Compound	Case	Functional	Si-C bond length of the newly formed bond in the product [angstrom]	Si-H bond length of the newly formed bond in the product [angstrom]
H-covered 4H-SiC(0001) with bilayer steps	reaction SiH2(g) + H* → SiH3* (insertion in a surface bond) at a surface C atom at a step's edge, 2.62 nm² cell	r²SCAN+rVV10	1.91	1.47